First-principles data

According to ωB97X-D3(BJ), gaseous InBr2I⁻ (doublet, anion of: dibromoiodoindium) has a In-Br distance (center to ligand) of 2.569 Å, a In-I distance of 2.745 Å, a Br-In-Br angle of 107 degrees and a Br-In-I angle of 108 degrees. At the r2SCAN level, slip by 1/3[1-100] on (0001) in AlN (P63mc) (in the glide set, under 2% tensile biaxial strain in the plane) shows a slip vector length of 1.830 Å. According to RPBE//rev-vdW-DF2, CH$_{2}$NH(a) → CH$_{2}$(a) + NH(a) on the Si-terminated (111) surface of TiSi$_{2}$ with the C54 structure (remark: not checked against measurements) has a reaction energy (each species adsorbed separately) of -0.12 eV. At the r²SCAN+rVV10 level, polar orthorhombic (Pca21) HfO2 with Sc on 6.25% of the cation sites and compensating vacancies on 1.56% of the O sites ((001) film at -3% biaxial strain, one quasi-random Hf30Sc2O63 cell) shows a mean Born effective charge of Sc of 3.91 e, a mean Born effective charge of Hf of 5.19 e and a mean Born effective charge of O of -2.59 e. According to ωB97M-V//ωB97X-D3(BJ), the electron-induced loss of a singly charged sulfur cation from gas-phase MoSCl$_{3}$ leaving neutral MoCl$_{3}$ and 2 free electrons (remark: not checked against measurements) has a thermochemical threshold energy at 0 K of 14.14 eV. According to harmonic transition-state theory on optB88-vdW//rev-vdW-DF2, the reaction Cu(P(CH3)3)(Cp)* → Cu(P(CH3)3)* + (Cp)* on Al-terminated θ-CuAl2(001) (remark: the same calculation in rev-vdW-DF2 missed its lab check on barriers; the saddle has no imaginary mode on a rigid slab) has a log10 of the forward rate constant in s⁻¹ (200 °C) of 12.2, a log10 of the forward rate constant in s⁻¹ (300 °C) of 12.2, a log10 of the forward rate constant in s⁻¹ (400 °C) of 12.3, a log10 of the backward rate constant in s⁻¹ (300 °C, per site at unit coverages) of 5.0 and a log10 of the reaction probability per collision from the gas (300 °C) of 0.0. According to scalar-relativistic r²SCAN, a neutral Ne atom interacting with a neutral Ag atom in vacuum (lowest electronic state found, classical scattering, repulsive part of the potential, Ag projectile on a stationary Ne target, lab-frame energy) (remark: not checked against measurements) has a nuclear stopping cross section (at 635 eV) of 558 eV Å², a nuclear stopping cross section (at 1904 eV) of 976 eV Å², a nuclear stopping cross section (at 6345 eV) of 1620 eV Å² and a nuclear stopping cross section (at 19036 eV) of 2280 eV Å². According to PBEsol, the band of the rock of CH3 bonded to Si (mixed with the bend of OH bonded to two Hf; antisymmetric Si-C stretch of CH3 bonded to Si; the 2nd highest in wavenumber of 3 such; 2 modes per cell) at the reacting site after the step O-H* + SiMe3Cl → O-SiMe3* + HCl on hydroxylated monoclinic HfO$_{2}$($\bar{1}$11) slab carrying 2.3 bridging and 2.3 terminal OH groups per square nanometer (cell area 1.3 nm²) (remark: such values missed their lab check in r2SCAN+rVV10; the product may have lower forms) has a harmonic wavenumber (intensity-weighted mean) of 775 cm-1. At the PBE0-D3(BJ) on r²SCAN+rVV10 geometries level, the reaction Si-O + H2 → Si-H + H-O of one molecule with one Si-O bond in bridged organosilica glass (SiCOH) with 25% CH$_{2}$ and 75% O bridges (simulated as Si$_{32}$C$_{16}$O$_{48}$H$_{32}$) (for one representative 1.63 Å Si–O bond, attacked Si coordinated by 4 O, leaving O by 2 Si, Si–O–Si angle 128°) (remark: the same calculation in r2SCAN+rVV10 missed its lab check on reaction energies; the glass is a bond-switching model) shows a reaction energy (from the free gas and the empty glass, negative if favourable) of 1.79 eV. According to transition-state theory on optB88-vdW//r²SCAN+rVV10 (no better than guessing on published processes), the initial uptake of Si2H6 with no inhibitor on H-terminated Si(100)-(2×1) (one H per dimer atom) vs. a-SiO$_{2}$ (4.1 OH/nm²) (P$_{prec}$ = 10 Pa) (remark: r2SCAN+rVV10 missed its lab check on sticking probabilities; first steps on ideal surfaces, not a film's selectivity; one patch of a glass that a learned potential made; the slab has a lower form; this approach missed its lab check on selectivity) has a log10 of the uptake rate on H-terminated Si over that on SiO2 (400 °C) of -5.3, a log10 of the uptake rate on H-terminated Si over that on SiO2 (500 °C) of -4.4 and a log10 of the uptake rate on H-terminated Si over that on SiO2 (600 °C) of -4.1. At the a mean-field microkinetic model on rev-vdW-DF2 (worse than guessing on published processes) level, thermal ALD of Ni2Si on Ni-terminated δ-Ni2Si(100) (axes b < a < c) from Ni(dmap)2, then Si2Cl6, then H2 (doses: 10 Pa for 2 s then 100 Pa for 10 s then 100 Pa for 10 s, with 5 s purges, dmap: 1-dimethylamino-2-propoxide) (remark: this model missed its lab check; growth from the precursor alone may be false; the model has no sink for the precursor's carbon, so any that stays limits growth; some by-products' volatility is assumed; self-limited growth, off the film's composition; not yet steady) shows a net Ni growth per cycle (100 °C) of 0.16 atoms/nm² and a net Si growth per cycle (100 °C) of 0.041 atoms/nm². According to ωB97M-V//r²SCAN+rVV10, CF$_{4}$ on α-cristobalite SiO$_{2}$(101) with 4.9 Si-CH$_{3}$/nm² (non-dissociative adsorption, θ = 0.61 nm⁻²) (remark: not checked against measurements) has an adsorption energy (negative if bound) of -0.19 eV. According to scalar-relativistic r²SCAN, a neutral Cl atom interacting with a neutral W atom in vacuum (lowest-lying state found, unrestricted orbitals) has an expectation value of S² (0.7 Å apart) of 3.76, an expectation value of S² (0.8 Å apart) of 3.76, an expectation value of S² (0.9 Å apart) of 0.76, an expectation value of S² (1 Å apart) of 0.75, an expectation value of S² (1.1 Å apart) of 0.76 and an expectation value of S² (1.2 Å apart) of 0.75. At the optB88-vdW//rev-vdW-DF2 level, SiClCH3* → CH3* + SiCl* on Cu(111) (remark: not checked against measurements) shows a reaction energy (each species adsorbed separately) of 0.91 eV. According to ωB97M-V without VV10//ωB97X-D3(BJ), gaseous CoF2(NH2) (name: amidodifluorocobalt) has a dipole moment of 3.72 D. At the ωB97M-V/SMD//B3LYP-D4 level, the aqueous oxidation of the Si-H bond of Si(OSiH3)(SiH3)(OH)-H (a cluster model of silicon with oxygen) by peracetic acid (3 further explicit waters, etchant at 1 mol/L, multistep oxidation) (remark: this method missed its lab check; the change with temperature is unreliable) shows a Gibbs energy barrier at 80 °C (largest rise from the reactants or any minimum reached first) of 107.9 kJ/mol and a log10 of the Eyring rate per bond in s⁻¹ (80 °C, 1 mol/L of etchant) of -3.1. At the PBEsol level, wurtzite AlN alloyed with Sc at 33.3% of cation sites, where Sc-containing and Sc-free basal cation planes alternate (Al$_{32}$Sc$_{16}$N$_{48}$ cell at its equilibrium lattice parameters) shows a static permittivity perpendicular to c (at fixed strain) of 10.16 and a static permittivity along c (at fixed strain) of 12.36. According to r²SCAN+rVV10, a surface O atom (bonded to 2 Ga, and to Hf of the adsorbate; 1.6 Å below the adsorbate-free surface's top heavy atom) beside the adsorbed product of the step O-H* + Hf(NEtMe)4 → O-Hf(NEtMe)3* + HNEtMe on hydroxylated β-Ga$_{2}$O$_{3}$(010) surface with 5.8 terminal and 5.8 bridging OH groups per nm² (0.73 nm⁻² coverage) (remark: the product may have lower forms) has a shortest bond length O-Ga of 1.84 Å, a longest bond length O-Ga of 1.91 Å and a bond length O-Hf (to the adsorbate) of 2.26 Å. According to unimolecular rate theory on ωB97M(2)//PBE0-D3(BJ), gaseous Ru(EtCp)2 (10 Pa in 100 Pa of N2) (remark: the same calculation in ωB97M-V missed its lab check on main-group rates) has a log10 of an upper bound on the total one-step unimolecular decomposition rate in s⁻¹ (100 °C) of -28.8, a log10 of an upper bound on the total one-step unimolecular decomposition rate in s⁻¹ (200 °C) of -18.6, a log10 of an upper bound on the total one-step unimolecular decomposition rate in s⁻¹ (300 °C) of -11.9, a log10 of an upper bound on the total one-step unimolecular decomposition rate in s⁻¹ (400 °C) of -7.2 and a temperature at which an upper bound on the total one-step unimolecular decomposition rate reaches 0.01 s⁻¹ of 560 °C. At the r2SCAN level, an O atom (of a hydroxyl; neighbours Ga at 2.15 Å (which has 6 O), In at 2.26 Å (5 O), In at 2.40 Å (5 O); H at 0.998 Å; 1.0 Å from the defect) at interstitial H (charge -1; as a hydroxyl; nearest metals Ga at 2.4 Å, Zn at 2.6 Å, In at 2.7 Å, Ga at 2.8 Å and In at 2.9 Å) in a-In–Ga–Zn–O with cation ratio In:Ga:Zn = 3:2:1 (remark: not checked against measurements; a learned potential made the glass; it may ionize in a larger cell; metals trap two of the electrons, and in HSE06 such forms are almost never as stable as charge +1; without the cell's charged background, about 0.2 eV higher per unit of positive charge; with the core hole its sign may differ) shows an initial-state O 1s binding-energy shift (relative to its element's mean in the defect-free film) of 0.58 eV and an initial-state O 1s binding-energy shift (relative to the same atom without the defect) of 0.96 eV. At the r²SCAN+rVV10 level, wurtzite AlN with Zn on 6.25% of the cation sites and Mo on 2.08% of the cation sites (stress-free, one quasi-random Al44Zn3MoN48 cell, lowest unconstrained path found for polarization reversal in 48 formula units) (remark: not checked against measurements) shows a switching barrier of 81.7 meV per formula unit. According to ωB97M-V/SMD//B3LYP-D4 with no outer waters, the aqueous conversion of [MoO2(C4H4O5)(H2O)2] (distorted octahedral, singlet, ligand bound by 1 alcohol O and 1 carboxyl O, protonated at carboxyl O) to [MoO2(C4H5O5)(OH)(H2O)] (octahedral, singlet, ligand bound by 1 alcohol OH and 1 carboxyl O, protonated at carboxyl O and coordinated alcohol O) (balanced by liquid water; ligand, in any protonation state: L-malate) (remark: not checked against measurements) has a standard Gibbs energy change at 25 °C of -5.3 kJ/mol. According to r²SCAN+rVV10, the band of the Ge-Si stretch of SiH bonded to two Cl and Ge (mixed with the skeletal bend at SiH bonded to two Cl and Ge; one mode per cell) at the reacting site after the step SiH2Cl2(g) → SiHCl2* + H* (at the two atoms of one dimer (bare Ge and bare Ge)) on adsorbate-free Si(001)-(2x1) (cell area 2.4 nm²) (remark: the product may have lower forms) has a mean length of the stretching bonds of 2.357 Å, a Cartesian force constant between the bond's two atoms (along the bond) of 9.3 eV/Å² and a share of the named motion in the band of 64 %. According to r2SCAN, a substitutional chlorine impurity (Cl_O) in amorphous In-Ga-Zn-O of composition In:Ga:Zn = 2:3:1 (O site, d(Ga–O) = 1.85, 2.02 Å and d(In–O) = 2.09 Å in the defect-free cell) (remark: a learned potential made the glass; not checked against measurements; one site in one model) has a reaction energy of filling the O vacancy (negative if favourable) (from ½Cl2, charge 0 when empty and +1 when filled, Fermi level at the conduction band minimum) of -1.97 eV and a reaction energy of filling the O vacancy (negative if favourable) (from ½Cl2, charge +2 when empty and +1 when filled, Fermi level at the conduction band minimum) of -1.25 eV.